Formula, Symmetry, Method, Share of sunlight that a flat surface absorbs [%], Plasmonic quality −ε1/ε2 at 633 nm, Reflectance at 633 nm [%], Transmittance of daylight through a film 10 nm thick [%]
PtLiSb, "F-43m, no. 216", DFT-r2SCAN, 23, 3.37, 86, 62